Crystal, Space group, Case, observed, Method, Remark, E_vac − EF [eV]
InSb2Te4, -, "neutral Te on the In site in a sheet, calculated in a cell of 28 atoms", -, WC, -, 4.53
ZrMoGe(001) surface, Pnma, 16.6-Å-thick slab, -, HSE12s, -, 4.21
fcc nickel(111) surface, -, 8.0-Å-thick slab, "work function 5.22 eV (fcc, single crystal, (111) face, thermionic emission)", DFT-PBEsol, -, 5.22
TiNiAl2(001) surface, Cmcm, 15.6-Å-thick slab, -, r²SCAN+rVV10, -, 4.11
TaMn2Ge(110) surface, Fm-3m, 4.2-Å-thick slab, -, WC, -, 4.20
molybdenum monoboride, -, "(100) slab, thickness ~8 Å, Ta replacing the outermost Mo atoms", -, DFT (r2SCAN), -, 4.62
Bi2InSbTe6(010) surface, Imm2, 9.5-Å-thick slab, -, DFT-PBEsol, "doubtful: the cells may differ in a second way, such as a distortion that only some of them made, so their differences needn't come from the stated change", 4.25
FeRh5Ga4(110) surface, P4/mmm, 4.2-Å-thick slab, -, hybrid DFT (HSE06), -, 4.62
Au5Al, -, "(10-10) slab, ~13 Å thick ({11-20} of the parent hexagonal lattice), outermost Au replaced by Hg", -, DFT-PBEsol, -, 4.56
BaIrSnGe(100) surface, P4/nmm, 4.2-Å-thick slab, -, DFT (LDA), doubtful, 3.95
TiNb3C3(11-20) surface, R3m, 4.6-Å-thick slab, -, DFT-PBEsol, -, 3.70
SrRu2Ge2(010) surface, Fddd, 7.8-Å-thick slab, -, DFT-PBEsol, -, 4.13
HfPo(001) surface, Fm-3m, 5.9-Å-thick slab, -, hybrid DFT (HSE06), -, 3.40
TiNiGe2(100) surface, P4/nmm, 5.5-Å-thick slab, -, DFT (r2SCAN), -, 4.57
CuAuSn(110) surface, F-43m, 10.7-Å-thick slab, -, hybrid DFT (HSE06), -, 4.56
MoCoNi2Si5(010) surface, Imm2, 7.6-Å-thick slab, -, r²SCAN+rVV10, doubtful, 4.59